DFT results

| Compound | Symmetry | System | Theory | Remark | Result |
|---|---|---|---|---|---|
| CoNiSi4 | R-3m, rhombohedral | uniaxial strain ∥ [11-20]: +2% | MACE-MPA-0 (machine-learned potential) | - | strain energy 2.934 meV atom⁻¹; axial stress under uniaxial loading (tensile positive) 3.546 GPa |
| FeNiSi4 | P4/mmm | - | LAK | - | average volume per atom 13.0 Å³ per atom |
| F3Na2 | R-3c, rhombohedral | - | WC | doubtful: it relaxed to a cell whose proportions differ from the given one's by over 8% | E_f -2.15 eV/atom |
| BaSrZrNbO6 | F-43m | - | SevenNet-l3i5 (machine-learned potential) | - | average volume per atom 14.6 Å³ per atom |
| MoNbW | P3m1, trigonal | (0001) biaxial strain, ε∥ = -3%, ε⊥ = 0 | SCAN | - | calculated bandgap energy 0.00 eV |
| In3Ga2Al2P7 | R3m | -1.2% biaxial strain in the (10-10) plane | PET-OMat-S (machine-learned potential) | - | strain energy 2.969 meV atom⁻¹; average in-plane stress (tensile positive) -1.714 GPa |
| Cs4BaBr6 | R-3c | +1.2% uniaxial strain along [11-20] | GGA-PBE | - | calculated direct band gap 4.270 eV |
| Cu4PtY | F-43m, cubic | - | GGA-PBEsol | - | lowest ω_opt(Γ) (< 0 if imaginary) 104.3 cm^-1 |
| Co2MnNi | Pmma, orthorhombic | uniaxial strain ∥ [010]: +1% | MEAM (force field) | - | average volume per atom 11.2 Å³ per atom |
| Mo3NbS8 | P-6m2, hexagonal | - | LDA | - | E_f -1.22 eV/atom |
| GePd2Pt2Si3 | Pm, monoclinic | under an applied pressure of 15 GPa | r²SCAN | - | density of electronic states g(E) within roughly 0.2 eV on either side of the Fermi level 0.218 states/eV per atom |
| ordered Mg0.75Zn0.25O | Pm-3m, cubic | uniaxial strain ∥ [110]: -0.5% | GGA-PBE | - | static k value 13.7 |
| AgCl6Li5 | P-3m1, trigonal | uniaxial strain ∥ [1-100]: -4.5% | GGA-PBEsol | - | unit cell dimension a 3.506 Å; length of lattice vector c 18.20 Å; density 2.959 g/cm³; average nearest-neighbor distance 2.492 Å; minimum first-shell distance around Cl 2.470 Å; longest Cl–X distance (X = first-shell neighbor) 2.747 Å |
| In4S2SeTe | P3m1, trigonal | - | LDA | - | Hill shear modulus 15.91 GPa; VRH-averaged elastic modulus E 40.70 GPa; C11 69.62 GPa; C12 25.61 GPa; C13 16.86 GPa; C33 36.08 GPa |
| Bi2FeO6Ru | R3, rhombohedral | uniaxial strain ∥ [0001]: -1.6% | GGA-PBEsol | - | net magnetization 0.39 μ_B/atom |
| FeNi | P4mm, tetragonal | - | MACE-MPA-0 (machine-learned potential) | - | E_f -0.03 eV/atom |